{"formula": "Cu2GeTe2Se", "sg": "Imm2", "xc": "RPBE", "remark": "+0.14 eV on another face", "hydrogen adsorption energy calculated with the RPBE functional [eV]": 0.58}
{"formula": "BiNiSe", "sg": "P213", "case": "(1 0 0) face", "xc": "RPBE", "hydrogen adsorption energy calculated with the RPBE functional [eV]": 0.182, "DFT-RPBE CO adsorption energy [eV]": -0.76, "RPBE-calculated ΔE_ads(H) − ΔE_ads(CO) [eV]": 0.94}
{"formula": "ZnAl", "sg": "R-3m", "case": "(0001) face", "xc": "RPBE", "hydrogen adsorption energy calculated with the RPBE functional [eV]": 0.55, "oxygen adsorption energy calculated with the RPBE functional [eV]": 0.32, "hydrogen adsorption energy minus oxygen adsorption energy calculated with the RPBE functional [eV]": 0.22}
{"formula": "Mn3N", "sg": "P6322", "case": "(11-21) face", "xc": "RPBE", "hydrogen adsorption energy calculated with the RPBE functional [eV]": -0.47, "nitrogen adsorption energy calculated with the RPBE functional [eV]": -1.50, "hydrogen adsorption energy minus nitrogen adsorption energy calculated with the RPBE functional [eV]": 1.03}
{"formula": "MnZn", "sg": "Fd-3m", "case": "(1 1 0) face", "xc": "RPBE", "hydrogen adsorption energy calculated with the RPBE functional [eV]": -0.21, "DFT-RPBE OH adsorption energy [eV]": -0.55, "RPBE-calculated ΔE_ads(H) − ΔE_ads(OH) [eV]": 0.34}
{"formula": "Tb2MgNi2Cd2", "sg": "Cmmm", "case": "(0 1 0) face", "xc": "RPBE", "hydrogen adsorption energy calculated with the RPBE functional [eV]": -0.09}
{"formula": "CrRh4Pt4", "sg": "I4/mmm", "case": "(3 0 1) face", "xc": "RPBE", "hydrogen adsorption energy calculated with the RPBE functional [eV]": -0.47, "DFT-RPBE CO adsorption energy [eV]": -1.795, "RPBE-calculated ΔE_ads(H) − ΔE_ads(CO) [eV]": 1.32}
{"formula": "Zn2Sn2Sb3As", "sg": "C2", "xc": "RPBE", "remark": "relaxed again to a volume 9% larger than its try's", "hydrogen adsorption energy calculated with the RPBE functional [eV]": 0.42}
{"formula": "LaPd5", "sg": "P6/mmm", "case": "(11-20) face", "xc": "RPBE", "hydrogen adsorption energy calculated with the RPBE functional [eV]": -0.588, "DFT-RPBE CO adsorption energy [eV]": -1.70, "RPBE-calculated ΔE_ads(H) − ΔE_ads(CO) [eV]": 1.11}
{"formula": "Ba2Ni2Rh", "sg": "R-3m", "case": "(0001) surface", "xc": "RPBE", "hydrogen adsorption energy calculated with the RPBE functional [eV]": -0.43, "sulfur adsorption energy calculated with the RPBE functional [eV]": -2.512, "hydrogen adsorption energy minus sulfur adsorption energy calculated with the RPBE functional [eV]": 2.08}
{"formula": "MnNi5", "sg": "Cmmm", "case": "(1 3 1) face", "xc": "RPBE", "hydrogen adsorption energy calculated with the RPBE functional [eV]": -0.45, "nitrogen adsorption energy calculated with the RPBE functional [eV]": -0.03, "hydrogen adsorption energy minus nitrogen adsorption energy calculated with the RPBE functional [eV]": -0.427}
{"formula": "MnCu8", "sg": "I4/mmm", "case": "(3 0 1) face", "xc": "RPBE", "hydrogen adsorption energy calculated with the RPBE functional [eV]": -0.20}